Simulation summary

When η2-CuAl(001) (Al/Cu-terminated, axes b < c < a) with a CH3O adlayer (periodic surface cell of 1.23 square nanometres) is calculated with r2SCAN+rVV10//rev-vdW-DF2 (remark: not checked against measurements; the surface itself rearranges; at best metastable in rev-vdW-DF2; may be far too high, as forms that rebuild the surface were set aside), the E_f/adsorbate (mean) at 8.1 per nm², gas references CH4, H2O and H2 is -0.14 eV.
When Sb on Zn's site in ZnTe (F-43m) (net spin 1 μB at charge +2 and 0 μB at charge +1) is calculated with r2SCAN (remark: one charge would lose its carrier to a band; such values missed their lab check), the emission bandwidth at 0 K for electron capture by a center of charge +2 is 0.13 eV.
We ran r2SCAN ΔSCF on r2SCAN+rVV10 geometries on a C atom (in C6H18N3Ti; bonded to 3 H and N; one of 6 alike) of the adsorbed product of the step Ti(NMe2)4 → Ti(NMe2)3* + NMe2* on (2×2)-O/Ru(0001) (0.25 ML, hcp hollow) (surface concentration Γ = 0.99 nm⁻²) (remark: not checked against measurements; the product may have lower forms) and found that its initial-state part of the C 1s shift (relative to C bonded to 3 H and N in gaseous Ti(NMe2)4, a mean over 8 such atoms, after adding the adsorbate-free surface's work function) is 1.65 eV.
We ran DD-PBE0 on HSE06 geometries on Ga on Si's site next to Ti on Si's site in 4H-SiC (P63mc) (4H polytype, charge 0, spin 1/2, on the hexagonal site of Si and the quasi-cubic site of Si, about Cs symmetry, nucleus: Ti with 4 C at 1.97 to 2.01 Å, part of the defect, 3.7 Å from the atom with the most spin) (remark: transition-metal guests' couplings missed their lab check; probably depends on the cell's size) and found that its isotropic hyperfine parameter a for ⁴⁷Ti is 0.24 MHz and its axial component of the ⁴⁷Ti hyperfine tensor, (A∥ − a_iso)/2 is -0.09 MHz.
We ran LAK on r2SCAN geometries on an In atom (bonded to 6 O at 2.10 to 2.27 Å) in amorphous InGaO_x (In/Ga = 3/1) (non-defective cell, melt-quench realization 5) (remark: such values missed their lab check, which had only other elements; a learned potential made the glass) and found that its ¹¹⁵In nuclear quadrupole coupling constant (C_Q) is 197 MHz.
When a C atom (in C8H12Pt; bonded to 3 H and Pt; C-Pt 2.05 Å) of reacted Pt(MeCp)Me3 (split into C9H15Pt (on N and Si) and H (on N)) on bare β-Si3N4 (0001) surface (surface concentration Γ = 0.67 nm⁻²) is calculated with HSE06 ΔSCF on r2SCAN+rVV10 geometries (remark: its lab check passed, but had no case like this; the surface is metastable, as it has a lower form; other products may be lower), the binding energy E_b of the carbon 1s level with respect to the vacuum level of the surface without adsorbates (calibrated to one measured line) is 289.62 eV.
We ran harmonic transition-state theory on RPBE//rev-vdW-DF2 on the elementary step SiF2I* + * → SiFI* + F* on Mo5Si3(110) with Si termination and found that its log10 of the forward rate coefficient in s⁻¹ at 200 °C is 7.2, its log10 of the forward rate coefficient in s⁻¹ at 300 °C is 8.1, its log10 of the forward rate coefficient in s⁻¹ at 400 °C is 8.8 and its log₁₀(k_−1/s⁻¹), reverse step, per site with θ = 1 for each reacting adsorbate, T = 300 °C is 7.4.
We ran LAK on r2SCAN geometries on an O atom (bonded to 2 In and 1 Zn; 3.80 Å from the defect) at an O vacancy (charge 0; the missing O was bonded to 3 In and 1 Zn; nearest metals In at 1.8 Å, In at 2.1 Å, Zn at 2.4 Å, In at 2.4 Å and Ga at 2.9 Å) in amorphous In-Ga-Zn oxide (In:Ga:Zn = 3:1:1) (remark: such values missed their lab check; a learned potential made the glass) and found that its ¹⁷O quadrupole coupling constant (C_Q) is 4.87 MHz.
When the reaction SiCl4* → SiCl3* + Cl* on Co/Si-terminated CoSi(100) precovered with 13.7 Si per nm² (1.17 nm² cell) is calculated with harmonic transition-state theory on r2SCAN+rVV10//rev-vdW-DF2 (remark: the same calculation in rev-vdW-DF2 missed its lab check on clean surfaces' barriers; the saddle is mainly another motion than the bond's breaking; the slab's lower magnetic state isn't used; may be too fast, as any rise to the separated fragments isn't counted), the log10 of the forward rate coefficient in s⁻¹ at 200 °C is 4.8, the log10 of the forward rate coefficient in s⁻¹ at 300 °C is 6.1, the log10 of the forward rate coefficient in s⁻¹ at 400 °C is 7.0 and the log10 γ at 300 °C, γ = reaction probability per gas-surface collision is -6.0.
When C on Al's site next to Mg on Al's site in α-Al2O3 (R-3c) (charge +1, spin 1/2, about C1 symmetry, nucleus: O with 3 Al at 1.77 to 1.87 Å, 2.61 Å from the atom with the most spin) is calculated with HSE06, the ¹⁷O principal hyperfine coupling constant (smallest in magnitude) is -2.17 MHz, the ¹⁷O principal hyperfine coupling constant (middle by magnitude) is -2.22 MHz, the largest-magnitude principal value of the ¹⁷O hyperfine tensor is -19.6 MHz and the core contribution to the ¹⁷O Fermi contact term is 4.44 MHz.
When H/Si0.5Ge0.5(100)-p(2×2) (buckled dimers) at 3.3 H nm⁻², from the clean surface (in-plane supercell area: 1.23 nm2) is calculated with rev-vdW-DF2//r2SCAN+rVV10 (remark: one random arrangement of the alloy; r2SCAN+rVV10 missed its lab check on level shifts), the shift of the vacuum level from the unmodified surface, relative to the potential deep in the slab is -0.08 eV.
We ran PBEsol ΔSCF on r2SCAN+rVV10 geometries on an F atom (bonded to Hf of the surface) of reacted MoF6 (split into F5Mo (on Hf and O) and F (on Hf)) on fluorinated m-HfO2(001) with 7.6 bridging F/nm² (surface concentration Γ = 0.95 nm⁻²) (remark: not checked against measurements; one of several forms of this termination; the surface is metastable, as it has a lower form; other products may be lower) and found that its F 1s binding energy shift relative to F bonded to Mo in gas-phase MoF6 is -3.18 eV.